First-principles data

Compound  System  Functional  Remark  Average Ga 2p binding energy shift for 8 sites occupied by Ga, with respect to the Ga average in the defect-free film [eV]  Minimum Ga 2p core-level shift (CLS) across 8 Ga sites, referenced to the mean Ga binding energy in the defect-free film [eV]  Ga 2p chemical shift with respect to the average Ga 2p binding energy in the defect-free film, highest of 8 sites where that atom is gallium [eV]  Ga 2p core-level shift (CLS) averaged over the 4 sites with 4 O as bonded neighbours and referenced to the mean Ga binding energy in the defect-free film [eV]  Ga 2p core-level shift (CLS) averaged over the 3 sites with 5 O as bonded neighbours and referenced to the mean Ga binding energy in the defect-free film [eV]
amorphous In-Ga oxide (In:Ga = 3:1)  metal atom (of those within 4 Å) whose 1s level changes most at interstitial H (charge +1)  HSE06 ΔSCF on r²SCAN geometries  not checked against measurements; a learned potential made the glass; without the cell's charged background, about 0.2 eV higher per unit of positive charge; some sites aren't minima in HSE06; some sites include a lasting rearrangement of the glass  0.24  0.01  0.75  0.31  0.19